First-principles data

At the r²SCAN+U+rVV10 level, CoSbO3 [R-3] shows a net spin moment of 0.00 μB per atom. At the r²SCAN+rVV10 level, Sn2GeO4 [I4/mcm] shows a net spin moment of 0.00 μB per atom. At the r²SCAN level, Al2N [I41/amd] shows a net spin moment of 0.00 μB per atom. At the r²SCAN+rVV10 level, Ti3S4F [P1] (remark: the magnetic order is undecided) shows a net spin moment of 0.05 μB per atom. At the r²SCAN level, nickel boride (Ni2B) [P6222] shows a net spin moment of 0.00 μB per atom. At the r²SCAN+U+rVV10 level, yttrium cobalt tin oxide (Y2CoSnO6) [P21/c] shows a net spin moment of 0.00 μB per atom. According to r²SCAN, niobium iron carbide (NbFeC2) [R-3m] has a net spin moment of 0.00 μB per atom. According to r²SCAN+rVV10, lanthanum gallium phosphide (LaGa2P3) [Imm2] has a net spin moment of 0.00 μB per atom. According to r²SCAN+rVV10, magnesium manganese tantalum selenide (MgMnTa2Se6) [P1] (remark: the magnetic order is undecided) has a net spin moment of 0.20 μB per atom. At the r²SCAN level, the Sc-Mo compound ScMo [Pm-3m] shows a net spin moment of 0.00 μB per atom. According to r²SCAN+rVV10, CdZnSn2Sb4 [P21] has a net spin moment of 0.00 μB per atom. At the r²SCAN level, antiperovskite AlCe3N (remark: the magnetic order is undecided) shows a net spin moment of 0.54 μB per atom. According to r²SCAN+rVV10, ScSbN [Cmce] has a net spin moment of 0.00 μB per atom. At the r²SCANh level, chromium niobium oxide (CrNb12O9) [I4mm] shows a net spin moment of 0.00 μB per atom. According to r²SCAN+rVV10, platinum copper phosphide (PtCu2P2) [P-3m1] has a net spin moment of 0.00 μB per atom. At the r²SCAN level, MgSc6VN8 [Fm-3m] shows a net spin moment of 0.06 μB per atom.